DFT results

- amorphous InGaZnO4 quenched at 270 K/ps, O atom (neighbours Zn at 1.98 Å (which has 4 O), Zn at 2.11 Å (3 O), In at 2.13 Å (6 O), In at 2.16 Å (5 O); 2.82 Å from the defect) at an O vacancy (charge 0; the missing O was bonded to 2 In and 1 Zn; nearest metals Zn at 1.7 Å, In at 1.8 Å, In at 2.3 Å, Ga at 3.2 Å and Ga at 3.2 Å): LAK with a full core hole on r2SCAN geometries (remark: such values missed their lab check; a learned potential made the glass) ΔE_onset (O K-edge XAS, relative to the same atom without the defect) -0.32 eV, shift in the center of gravity of the O K-edge absorption relative to the same atom without the defect -0.01 eV